formula	symmetry	theory	theoretical min. direct gap [eV]
KAgO2	Cmcm, No. 63	evGW0@r2SCAN	3.812